HSE06 predicts that the titanium-phosphorus pair (Ti_Hf–P_Si) in hafnon (hafnium orthosilicate) (charge 0, spin 1/2, about C2v symmetry, nucleus: Ti with 8 O at 2.08 to 2.63 Å, part of the defect and with the most spin) has a net unpaired spin inside the atomic Voronoi polyhedron of 0.924 electrons, a s contribution to the site's PAW-sphere spin magnetisation of 0.005 electrons, a PAW-sphere p spin population of the atom of 0.006 electrons and an atomic d spin population ρd (PAW sphere) of 0.898 electrons. harmonic transition-state theory on RPBE//rev-vdW-DF2 gives the reaction MoCp2* → Mo(cyclo[CCHCHCHCH])(Cp)* + H* on Mo(111) (remark: an adsorbate's ring lies on the surface, and has nearly left its metal) a log10 of the reverse rate coefficient in s⁻¹ per surface site at 300 °C, for unit coverages of the reacting species of 3.7. r2SCAN+rVV10 gives the band of the O-H stretch of OH bonded to Zn (one mode per cell) at the reacting site before the step Zn-O-H* + Hf(NMe2)4 → Zn-O-Hf(NMe2)3* + HNMe2 (earlier: ZnMe2 binds at O-H and loses Me as CH4, then H2O replaces the grafted group's Me with OH, releasing CH4) on α-cristobalite SiO2(101) with a single-silanol density of 4.9 nm⁻² (1.6 nm² per periodic cell) an average bond length for the stretching mode of 0.960 Å and a bond-parallel Cartesian force constant k∥ between the two bonded atoms of 50.6 eV/Å². LDA predicts that a (111) superlattice of rock-salt SrO and BaO (2 and 2 cation planes in turn, stress-free, space group R-3m, pseudocubic axes a ≤ b ≤ c) (remark: the same calculation in r2SCAN+rVV10 missed its lab check) has a frequency of the soft mode polarized along a of 61 1/cm, a polar soft-mode frequency ωSM along b of 61 1/cm, an ω_soft (E ∥ c) of 61 1/cm, a relative weight of the soft mode in the phonon part of the permittivity (E ∥ a) of 0.10, a fraction of the b-axis ionic permittivity due to the soft mode of 0.10 and a soft-mode share of the c-axis lattice permittivity of 0.10. DD-RSH-CAM gives Bi on the Al site in α-aluminum trifluoride in R-3c a photoluminescence linewidth at 300 K for recombination of a conduction-band electron with the defect in charge state +1 of 1.05 eV. r2SCAN+rVV10 gives the band of the C-C stretch of CH bonded to two C and Ru (mixed with the bend of CH bonded to two C and Ru; 3 modes per cell) at the reacting site after the step O-H* + Ru(EtCp)(dmpd) → O-Ru(EtCp)* + Hdmpd (dmpd = 2,4-dimethylpentadienyl) on OH-covered monoclinic HfO2(-111) (2.3 terminal OH nm⁻², 2.3 bridging OH nm⁻²) (1.3 nm² per periodic cell) (remark: not checked against measurements; the product may have lower forms) an IR intensity per cell with the field normal to the surface of 1.4 km/mol. RPBE//r2SCAN+rVV10 predicts that the etch step (*Si)2(*SiH)Si(NH2) + HBr(g) → (*Si)2SiBr(NH2) + *SiH2 (HBr breaking the Si-Si dimer bond) on Si(100)-(2×1), with one NH2 and one H on each dimer, and every NH2 on the same side of the row (1.18 nm² cell) (remark: not checked against measurements; a proton is already shared or passed in the adsorbed state) has an initial-state adsorption energy Ead (negative for binding) of -0.50 eV. HSE06 predicts that interstitial H near the interface of SiO2 on Si0.5Ge0.5(001) strained to Si (5.4 Å into the amorphous SiO2 from interface 1, bonded to 1 O at charge +1, bonded to 1 Si at charge -1) (remark: one site in one model; its depth differs with its charge; this method missed its lab check; includes rebonding) has a ΔQ (+1/-1) of 9.7 amu^½ Å. HSE06 gives vanadium (V, which isn't a vacancy) on Ti's site in anatase TiO2 in I41/amd (charge +2, spin 1/2, about C1 symmetry, nucleus: V with 6 O at 1.69 to 2.09 Å, part of the defect, 2.09 Å from the atom with the most spin) (remark: a lower, rearranged state exists) a net unpaired spin inside the atomic Voronoi polyhedron of -0.031 electrons, a s contribution to the site's PAW-sphere spin magnetisation of -0.001 electrons, a PAW-sphere p spin population of the atom of -0.004 electrons and an atomic d spin population ρd (PAW sphere) of -0.029 electrons. rev-vdW-DF2 predicts that an ordered monolayer of the phosphonic acid C12H11O3P (R-PO(OH)2 → RPO3H* + H*, R = biphenyl-4-yl, H* on a surface anion) on bare monoclinic ZrO2(-111) substrate (packing density 4.51 molecules/nm², 2 per supercell) (remark: not checked against measurements; a proton has passed between the heads, so the equation gives their average form) has a SAM formation energy per molecule vs the unfunctionalized surface and gas-phase precursor (negative if exothermic) of -3.05 eV and an area-normalised energy of reaction between the uncoated substrate and the vapour (negative when exothermic) of -13.7 eV/nm². ωB97M-V with measured sublimation enthalpies and rev-vdW-DF2's formation energy of the solid predicts that the reaction 5 MoH2Cp2(g) + 3 SiHCl3(g) + 3 H2(g) → Mo5Si3(s) + 10 CpH(g) + 9 HCl(g) (remark: this method missed its lab check) has an enthalpy of reaction at 298 K of 1.89 eV. RPBE on r2SCAN geometries gives K solute in dinickel silicide in Pnma (chemical potentials bounded by the elemental phases or spontaneous vacancy formation, competing compounds not considered) (remark: the same calculation in r2SCAN missed its lab check; this route is in doubt) an activation energy for Ni-vacancy-mediated diffusion at equilibrium under Ni-rich conditions, referenced to the most stable site of 3.75 eV and an activation energy for Ni-vacancy-mediated diffusion at equilibrium under Si-rich conditions, referenced to the most stable site of 1.25 eV.